Ni12Ge3Se2 (I-4m2) was studied in r²SCAN+rVV10, where its magnetization M equals 0.00 μB/atom.